Computed values

When a surface O atom (bonded to Si, and to Zr of the adsorbate; 0.3 Å below the adsorbate-free surface's top heavy atom) beside the adsorbed product of the step O-SiMe3* + ZrCl4 → O-ZrCl3* + SiMe3Cl (earlier: SiMe3(NMe2) binds at O-H and loses NMe2 as HNMe2) on (101)-oriented α-cristobalite SiO2 with a single-silanol surface concentration of 4.9 × 10¹⁴ cm⁻² (adsorbate coverage of 0.61 per nm²) is calculated with PBEsol ΔSCF on r2SCAN+rVV10 geometries (remark: its lab check passed, but had no case like this; the product may have lower forms), the O 1s BE (vs. E_vac of the adsorbate-free surface, one-point calibration to experiment) is 537.25 eV and the ΔE_B(O 1s) relative to the substrate line is -0.69 eV.